Calculated properties

With r²SCAN, we obtain for wurtzite GaN with Zn on 16.7% of the cation sites and Si on 16.7% of the cation sites ((0001) film at 0% biaxial strain, one quasi-random Ga32Zn8Si8N48 cell, single domain) (remark: the same calculation in r2SCAN+rVV10 missed its lab check) a clamped-film piezoelectric coefficient d33,f along the film normal of 1.72 pm/V.
Calculations on SiMe3(NHSiMe3) adsorbed on α-quartz SiO2(0001) with 9.7 geminal silanols per nm² (coverage 0.70 per nm², intact) with ωB97M-V//r²SCAN+rVV10 (remark: the same calculation in r2SCAN+rVV10 missed its lab check) yield an adsorption energy (negative if bound) of -0.73 eV.